Computed values

When tetragonal perovskite KCrF3 is calculated with r²SCAN+rVV10, the largest principal effective mass of holes is 15.07 m₀, the splitting between the top two valence bands at the VBM is 0.40 eV, the smallest splitting between the lowest and next conduction bands near the conduction band minimum is 0.00 eV and the minimum VB1–VB2 splitting over states near the VBM is 0.00 eV.
When β-MnS is calculated with hybrid DFT (HSE06), the calculated band gap Eg is 3.31 eV.
When GaAl [I4/mmm] is calculated with DFT (PBEsol), the formation energy per atom is 0.02 eV per atom.
We ran DFT (r2SCAN) on tetragonal Rb2KInF6 and found that its formation energy per atom is -2.99 eV per atom.
We ran DFT (PBEsol) on LiMgF3 [R-3] and found that its theoretical density is 2.86 g cm⁻³.
We ran BEEF-vdW on YAuGe [P-6m2] and found that its theoretical density is 9.24 g cm⁻³ and its DOS at the Fermi level is 0.14 per eV per atom.
When hexagonal BN is calculated with DFT (r2SCAN), the electronic dielectric constant is 3.88. When it is measured, the electronic permittivity is 4.95 (hexagonal, in the basal plane, 300 K).
We ran hybrid DFT (HSE06) on Ba4SnS5 [I4/mmm] and found that its formation energy per atom is -1.89 eV per atom.
We ran DFT (r2SCAN) on YNb3O6 [P-62m] and found that its energy released on reaction with ice is 0.73 eV per molecule.
We ran vdW-DF3-opt2 on Zr2NbMoCl2 [P4mm] and found that its volume is 19.5 A^3/atom.
We ran DFT (r2SCAN) on Na2BiSb [Fm-3m] and found that its formation energy per atom is -0.28 eV per atom.
When Li5Pt2 [Cmmm] is calculated with r²SCAN+rVV10, the calculated band gap Eg is 0.00 eV.